Calculations on a Bi_P center in monoclinic Cu₂P₇ (C2/m, #12) with the study of a defect (r2SCAN, against HSE06's band edges) yield a defect's formation energy in mid-gap, under the growth that favours it of 0.53 eV.
With r2SCAN+rVV10, we obtain for rhombohedral SnIn₂Br₆ (R3, #146) a bulk modulus of 15 GPa.